Simulation summary

BaYZn3GaO7 (space group P63mc) | r²SCAN shifted to the HSE06 gap | real part of the refractive index at 589 nm with the electric field perpendicular to c 1.90 | index of refraction for c-polarized light (589 nm) 1.91
Li7 O12 Ti5 (space group P1, no. 1) | r²SCAN+U shifted to the HSE06 gap | RI (λ = 589 nm, ⊥ ab plane) 2.09 | refractive index na at 589 nm 3.24 | n(589 nm, E nearly ⊥ ac) 3.28
Ca2 O6 Ti1 Zr1 (space group P21/c, no. 14) | r²SCAN shifted to the HSE06 gap | index of refraction at 589 nm almost perpendicular to the ab-plane 2.14 | RI at 589 nm (vibration direction 4° from a) 2.15 | refractive index along the b axis at 589 nm 2.16
LaCmV2O8 (space group I-4m2, no. 119) | r²SCAN shifted to the HSE06 gap | real part of the refractive index at 589 nm with the electric field perpendicular to c 2.02 | index of refraction for c-polarized light (589 nm) 2.18
ordered Sn0.25Ge0.5Si0.25 (space group I-42d, no. 122) | r²SCAN shifted to the HSE06 gap | real part of the refractive index at 589 nm with the electric field perpendicular to c 5.65 | index of refraction for c-polarized light (589 nm) 5.84
Cr1 O6 P2 (space group C2/c, no. 15) | r²SCAN+U shifted to the HSE06 gap | index of refraction for c-polarized light (589 nm) 1.62 | refractive index along the b axis at 589 nm 1.66 | n(589 nm) for E ⊥ bc 1.68
Pb2 S6 Sr1 U1 (space group R3, no. 146) | r²SCAN shifted to the HSE06 gap + SOC | real part of the refractive index at 589 nm with the electric field perpendicular to c 3.28 | index of refraction for c-polarized light (589 nm) 2.95
Al1 F8 Na1 Sn2 (space group P-1, no. 2) | r²SCAN shifted to the HSE06 gap | RI at 589 nm (vibration direction 14° from a) 1.60 | 589 nm refractive index along an indicatrix axis inclined at 24° to b 1.63 | index of refraction at 589 nm almost perpendicular to the ab-plane 1.66
Rb2 S4 Sn1 U1 (space group P2/m, no. 10) | r²SCAN+rVV10 shifted to the HSE06 gap | RI (λ = 589 nm, ⊥ ab plane) 2.31 | refractive index na at 589 nm 2.70 | refractive index along the b axis at 589 nm 2.81
Bi2 Ca2 Se5 (space group P-3m1, no. 164) | r²SCAN+rVV10 shifted to the HSE06 gap | real part of the refractive index at 589 nm with the electric field perpendicular to c 3.85 | index of refraction for c-polarized light (589 nm) 3.46
Cu3 La1 Se3 (space group P-31m, no. 162) | r²SCAN shifted to the HSE06 gap | real part of the refractive index at 589 nm with the electric field perpendicular to c 3.45 | index of refraction for c-polarized light (589 nm) 3.71
Cu3 S1 Te3 V1 (space group R3m, no. 160) | r²SCAN shifted to the HSE06 gap | real part of the refractive index at 589 nm with the electric field perpendicular to c 4.12 | index of refraction for c-polarized light (589 nm) 4.26
Na2 O5 Si1 Zr1 (space group P21/c, no. 14) | r²SCAN shifted to the HSE06 gap | n (λ = 589 nm, E nearly ⊥ bc) 1.74 | refractive index at 3° from [001] at a wavelength of 589 nm 1.75 | refractive index along the b axis at 589 nm 1.77; vs experiment: Na2 O5 Si1 Zr1 (phase not stated): refractive index 1.741 (at 589 nm, least principal value)
Pu1 Rb2 Sc1 Te4 (space group P2/m, no. 10) | r²SCAN+rVV10 shifted to the HSE06 gap | index of refraction at 589 nm almost perpendicular to the ab-plane 2.54 | refractive index along the b axis at 589 nm 2.81 | RI at 589 nm (vibration direction 5° from a) 3.10
C10H12BrNO4 (space group P-1, no. 2) | r²SCAN+rVV10 shifted to the HSE06 gap | RI at 589 nm (vibration direction 37° from a) 1.59 | 589 nm refractive index along an indicatrix axis inclined at 13° to b 1.81 | RI at 589 nm (vibration direction 54° from a) 1.86
Cr1 Ge1 Se3 (space group P21/m, no. 11) | r²SCAN+rVV10 shifted to the HSE06 gap | refractive index at 7° from [001] at a wavelength of 589 nm 3.85 | refractive index along the b axis at 589 nm 5.25 | n (λ = 589 nm, E nearly ⊥ bc) 6.21
Ca2InIrO6 (space group P21/c) | r²SCAN shifted to the HSE06 gap | refractive index at 38° from [001] at a wavelength of 589 nm 2.20 | 589 nm refractive index along an indicatrix axis inclined at 33° to b 2.48 | RI at 589 nm (vibration direction 31° from a) 2.68
Sb2 Se3 (space group P21/c, no. 14) | r²SCAN+rVV10 shifted to the HSE06 gap | refractive index along the b axis at 589 nm 3.82 | RI at 589 nm (vibration direction 32° from a) 4.15 | refractive index at 14° from [001] at a wavelength of 589 nm 4.43; vs experiment: Sb2 Se3 (Pnma): refractive index 4.939 (at 800 nm, crystalline state, ellipsometry)
Cl6 Mg1 Na1 Np1 (space group P-31c, no. 163) | r²SCAN+rVV10 shifted to the HSE06 gap | real part of the refractive index at 589 nm with the electric field perpendicular to c 1.73 | index of refraction for c-polarized light (589 nm) 1.68
Al1 H6 La1 (space group R-3m, no. 166) | r²SCAN shifted to the HSE06 gap | real part of the refractive index at 589 nm with the electric field perpendicular to c 2.36 | index of refraction for c-polarized light (589 nm) 2.39
S5 Sb2 Sr2 (space group P21/c, no. 14) | r²SCAN+rVV10 shifted to the HSE06 gap | refractive index along the b axis at 589 nm 2.62 | RI at 589 nm (vibration direction 39° from a) 2.66 | refractive index at 19° from [001] at a wavelength of 589 nm 2.86
Ga1 Na1 Se1 Te1 (space group Cc, no. 9) | r²SCAN+rVV10 shifted to the HSE06 gap | refractive index at 10° from [001] at a wavelength of 589 nm 2.55 | n (λ = 589 nm, E nearly ⊥ bc) 2.71 | refractive index along the b axis at 589 nm 2.73
C4H14Cl2N2OV (space group C2/c) | r²SCAN+rVV10 shifted to the HSE06 gap | RI at 589 nm (vibration direction 26° from a) 1.61 | refractive index at 49° from [001] at a wavelength of 589 nm 1.64 | refractive index along the b axis at 589 nm 1.68
Cr2 F12 Mg1 (space group P-1, no. 2) | r²SCAN+U+rVV10 shifted to the HSE06 gap | refractive index at 50° from [001] at a wavelength of 589 nm 1.80 | refractive index at 41° from [001] at a wavelength of 589 nm 1.82 | RI at 589 nm (vibration direction 28° from a) 1.87